Calculated properties

r2SCAN with spin-orbit coupling gives PtSnS (Pca2<sub>1</sub>) a spin splitting at the valence edge in r2SCAN of 62 meV, a spin splitting at the conduction edge in r2SCAN of 64 meV and a valley splitting of the valence edge in r2SCAN of 62 meV.

r2SCAN with spin-orbit coupling gives InGeTe<sub>3</sub> (R-3) a spin splitting at the valence edge in r2SCAN of 0.000 meV, a Rashba coefficient of the valence edge in r2SCAN of 0.00 eV Å, a spin splitting at the conduction edge in r2SCAN of 0.000 meV, a Rashba coefficient of the conduction edge in r2SCAN of 0.00 eV Å and a valley splitting of the valence edge in r2SCAN of 0.000 meV.

r2SCAN with spin-orbit coupling predicts that K<sub>2</sub>Bi<sub>2</sub>Ta<sub>2</sub>WO<sub>12</sub> (Pc) has a spin splitting at the valence edge in r2SCAN of 0.000 meV, a linear coefficient of the valence edge's spin splitting in r2SCAN of 0.00 eV Å, a share of Rashba's pattern in the valence edge's spins in r2SCAN of 0.0 %, a spin splitting at the conduction edge in r2SCAN of 227 meV and a linear coefficient of the conduction edge's spin splitting in r2SCAN of 0.87 eV Å.

r2SCAN with spin-orbit coupling gives K<sub>5</sub>Sn<sub>2</sub>Bi<sub>2</sub>H<sub>3</sub> (P3m1) a spin splitting at the valence edge in r2SCAN of 0.000 meV, a Rashba coefficient of the valence edge in r2SCAN of 0.03 eV Å, a spin splitting at the conduction edge in r2SCAN of 11 meV, a Rashba coefficient of the conduction edge in r2SCAN of 1.41 eV Å and a share of the conduction edge's spins on one axis in r2SCAN of 50 %.